transition-state theory on CCSD(T)//PBE0-D3(BJ) run on gas-phase reaction Al(vinyl)3 → AlH(vinyl)2 + C2H2 (remark: not checked against measurements) finished: log10 of the first-order rate coefficient at the high-pressure limit, in s⁻¹, at 200 °C = -8.7, log10 of the first-order rate coefficient at the high-pressure limit, in s⁻¹, at 300 °C = -4.7, log10 of the first-order rate coefficient at the high-pressure limit, in s⁻¹, at 400 °C = -1.8
r²SCAN+rVV10//rev-vdW-DF2 run on CO2(ads) → CO(ads) + O(ads) on Ru(0001) at an O precoverage of 11.8 nm⁻², 1.02 nm² cell (remark: not checked against measurements) finished: ΔE_rxn (species adsorbed separately) = -0.26 eV
rev-vdW-DF2//r²SCAN+rVV10 run on Cl-covered NiAl(110) (1.1 Cl/nm² on the terrace), etch step *Ni + *Cl → NiCl(g) (the Ni is an adatom, and takes Cl from the terrace), 0.92 nm² cell (remark: not checked against measurements; another form of the site takes a further ligand with no barrier; the open-shell product is less sure) finished: reaction energy to the separated products = 3.19 eV
rev-vdW-DF2 run on SiH adlayer on the Si-terminated WSi2(112) surface (tetragonal phase), 1.24 nm² cell (remark: not checked against measurements) finished: mean formation energy per adsorbate at 0.8 per nm², against SiH4(g) and H2(g) = -0.31 eV, mean formation energy per adsorbate at 9.6 per nm², against SiH4(g) and H2(g) = -0.32 eV
LAK on r²SCAN geometries run on amorphous mixed oxide of indium, gallium and zinc in the atomic proportions 3:1:1, In atom (bonded to 6 O; 3.61 Å from the defect) at interstitial H (charge -1; as H on metal; nearest metals Zn at 1.7 Å, In at 1.9 Å, Zn at 2.3 Å, In at 2.7 Å and In at 3.3 Å) (remark: such values missed their lab check, which had only other elements; a learned potential made the glass; usually not the lowest form at this charge; includes a lasting rearrangement of the glass) finished: C_Q(¹¹⁵In) = 112 MHz
HSE06 + one-dimensional multiphonon theory run on C (space group Fd-3m), Ru on C's site, net spin 0 μB at charge 0 and 1 μB at charge -1 (remark: from an extrapolated curve; such values missed their lab check badly, and real capture can be far faster) finished: direct nonradiative multiphonon electron capture cross section at T = 300 K, initial charge state 0 = 7.2e-15 cm², direct nonradiative multiphonon electron capture cross section at T = 150 K, initial charge state 0 = 9.5e-15 cm², direct nonradiative multiphonon electron capture cross section at T = 450 K, initial charge state 0 = 6e-15 cm², direct multiphonon rate coefficient for electron capture at T = 300 K into the defect with initial charge q = 0 = 1.2e-07 cm³/s, Eσ for electron capture near 300 K, initial charge state q = 0 = -0.01 eV
PBEsol on HSE06 geometries run on h-BN (space group P63/mmc), C on B's site, at the measured lattice, charge 0, spin 1/2, about C3v symmetry, nucleus: B with 3 N at 1.44 Å, 4.34 Å from the atom with the most spin, mean of 3 alike finished: isotropic component of the boron-11 hyperfine interaction = 0.17 MHz, ¹¹B anisotropic hyperfine constant b (A∥ = a + 2b) = -0.52 MHz, CQ(¹¹B) = 3.39 MHz, net spin within the atom's Voronoi cell = 0.010 electrons
DFT (PBEsol) run on Σ75 (7-51)[11-2] symmetric tilt grain boundary in rock-salt TiC (remark: not checked against measurements) finished: GB energy = 2.369 J m-2
r²SCAN+rVV10 run on (100)-oriented Si0.5Ge0.5 in the 2×1 dimer reconstruction with one chemisorbed H at every dimer atom, F atom (bonded to Si of the surface) of reacted NF3 (split into F2N (on Ge) and F (on Si)), coverage 0.82 per nm² (remark: one random arrangement of the alloy; other products may be lower) finished: distance from adsorbate F to the bonded surface Si atom = 1.61 Å, vertical position with respect to the top non-H surface atom prior to adsorption = 1.0 Å
r²SCAN+rVV10//rev-vdW-DF2 run on *Mo(NH2)I + *H → *Mo(NH2) + *HI over Mo/N-terminated β-phase Mo2N(001) (remark: this method puts whole depositions too far uphill; the program warned about an electronic state) finished: ΔE_rxn (species adsorbed separately) = 2.63 eV
r²SCAN molecular dynamics run on NH2- and NH-terminated a-Si3N4 (rearranged structure), one impact of a neutral 25 eV Ar atom, incident along the normal, on a line that passes 1.32 Å from N 3.1 Å below the top and 1.86 Å from N 2.8 Å below the top, slab at 0 K, depths below the host's highest atom, negative above it (remark: one trajectory, not a mean; a learned potential made the glass) finished: projectile depth at 1.2 fs = -0.95 Å, projectile depth at 7.1 fs = -0.30 Å, projectile depth at 13 fs = 0.35 Å, projectile depth at 19 fs = 1.00 Å, projectile depth at 25.2 fs = 1.64 Å, projectile depth at 33.8 fs = 2.34 Å
LDA on r²SCAN+rVV10 geometries run on free-standing (-101) slab of monoclinic (P21/c) ZrO2 with 8 cation layers, with 3 × (O replaced by NH) on each face per 35 Å² cell (remark: not checked against measurements; sensitive to the arrangement of H) finished: absolute difference in E_vac between the top and bottom surfaces = 0.00 eV
B3LYP-D4/C-PCM run on the fourth intermediate in the aqueous cleavage of the Si-N bond of Si(SiH3)(NH2)2-NHSiH3 (a cluster model of silicon-rich nitride) by HF, 3 further explicit waters, etchant at 1 mol/L, associative path; at this point: adduct finished: length of the Si–N bond to the leaving group = 2.008 Å
r²SCAN+rVV10 run on SiH2(NMe2)2 adsorbed on bare anatase TiO2(101), coverage 0.86 per nm², intact (remark: partly dissociated, with a bond stretched by over 18%) finished: shortest N(adsorbate)-Ti(surface) bond length = 2.16 Å, shortest Si(adsorbate)-O(surface) bond length = 1.67 Å, largest change in silicon-nitrogen bond length on adsorption = 0.314 Å, largest change in carbon-nitrogen bond length on adsorption = 0.035 Å, largest change in silicon-hydrogen bond length on adsorption = -0.021 Å
scalar-relativistic MP2 run on isolated neutral F–In atom pair, lowest electronic state found, classical scattering by the repulsive part of the potential, by centre-of-mass energy (remark: not checked against measurements) finished: cross section for momentum transfer at an energy of 100 eV = 3.19 Å², cross section for momentum transfer at an energy of 300 eV = 1.88 Å², cross section for momentum transfer at an energy of 1000 eV = 0.934 Å², cross section for momentum transfer at an energy of 3000 eV = 0.433 Å²
PBE0-D3(BJ)//ωB97X-D3(BJ) run on the gas-phase dissociation Zn(OH)(iPr-amd) → Zn(iPr-amd) + OH, iPr-amd: N,N'-diisopropylacetamidinato (remark: not checked against measurements) finished: BDE at 0 K = 4.14 eV
LC-ωPBE + transition-state theory with a kT/h prefactor run on •Si≡N3 defect near the interface of Si3N4 on polar-face GaN, 1.0 Å into the amorphous Si3N4 from interface 2, the N face, (000-1), of GaN against Si3N4, total charge 0, reaction: Si• + H2 → Si-H + H (remark: one path at one site in one model; not checked against measurements) finished: order of magnitude, log10(k/s⁻¹), of the forward rate with zero-point vibrational energy correction at 125 °C = 7.4, order of magnitude, log10(k/s⁻¹), of the forward rate with zero-point vibrational energy correction at 400 °C = 9.9
B2GP-PLYP-D3(BJ)//ωB97X-D3(BJ) run on the gas-phase dissociative electron attachment e⁻ + TaCl2(OH) → TaCl2⁻ + OH (remark: not checked against measurements; a ground state's spin is unsure) finished: thermodynamic threshold energy at 0 K = 3.91 eV
B2GP-PLYP-D3(BJ)//ωB97X-D3(BJ) run on gas-phase dissociative ionization e⁻ + Hf(NH2)(NMe2) → Hf(NH2)⁺ + NMe2 + 2 e⁻ (remark: not checked against measurements) finished: thermodynamic threshold energy at 0 K = 10.34 eV
r²SCAN+rVV10 run on AbA-BcB-stacked parallel H-MoTe2 bilayer, sites lettered from the bottom, anions in capitals, in an applied vertical field D/ε0, positive upward, atoms held fixed (remark: not checked against measurements) finished: perpendicular electronic 2D polarizability α2D/ε_0 (slope of potential step vs. external field) = 12.56 Å
DFT (r2SCAN) run on polar orthorhombic (Pca21) HfO2 with Al on 6.25% of the cation sites and compensating vacancies on 1.56% of the O sites, clamped to the polar phase's (111) plane at +3% biaxial strain, in its own lowest orientation, one quasi-random Hf30Al2O63 cell (remark: not checked against measurements; the best-oriented polar phase is strongly distorted) finished: minimum pseudocubic lattice parameter = 5.079 Å, intermediate edge length of the pseudocubic cell = 5.124 Å, longest cell edge in the pseudocubic setting = 5.239 Å
r²SCAN on r²SCAN+rVV10 geometries run on H–Si(100)(2×1) with one Si–H bond per dimer atom, Cl atom (bonded to Si of the surface) of reacted SnCl4 (split into Cl3Sn (on Si) and Cl (on Si)), coverage 0.85 per nm² (remark: other products may be lower) finished: net Bader charge of the chlorine atom in the ground state = -0.75 e, net Bader charge of the core-ionized chlorine atom, core-hole charge included = -0.02 e, gain in QTAIM electron population of the adsorbate due to the core hole (exaggerates the charge transfer) = 0.19
r²SCAN+rVV10 on rescaled r²SCAN geometries run on Al (space group Fm-3m), F trapped at a vacancy (remark: not checked against measurements) finished: log10 of the vacancy-to-host-atom ratio at which half of the fluorine is trapped at 100 °C = -15.1, log10 of the vacancy-to-host-atom ratio at which half of the fluorine is trapped at 400 °C = -8.5, log10 of the vacancy-to-host-atom ratio at which half of the fluorine is trapped at 800 °C = -5.5
ωB97M-V without VV10//ωB97X-D3(BJ) run on gaseous MoOBr2, name: dibromooxomolybdenum finished: electric dipole moment = 0.13 D